DFT results

## As2Mg3P2Sb2 [Cmm2, no. 35], +1% uniaxial strain along [010]
DFT-PBEsol results
atomic volume: 26.5 A^3/atom